Within r2SCAN+rVV10, Cs4BeP2 (No. 166) is found to have an energy of formation of -0.5 eV per atom. Sb5Te4 (C2/m) was studied in r²SCAN, where its density equals 6.09 g/cm³, its energy above competing phases equals 11 meV/atom, its cohesive energy equals 2.51 eV/atom and its states at Fermi level equals 0.03 per eV per atom. K2LiSbTe3 (No. 198) (temperature: 300) was studied in Boltzmann equation in PET-MAD, on a structure that the potential relaxed and DFT didn't, where its share of the lattice thermal conductivity that is tunnelling between modes at 300 K by the Boltzmann equation in a learned potential equals 22 %, its share of the heat-carrying phonons' scattering that is by four-phonon collisions at 300 K by the Boltzmann equation in a learned potential equals 10 % and its free path beyond which half of the heat is carried at 300 K by the Boltzmann equation in a learned potential equals 14.2 nm. Within r2SCAN+rVV10, Rb2KBiBr6 (Fm-3m) is found to have a net moment of 0.0 μB per atom.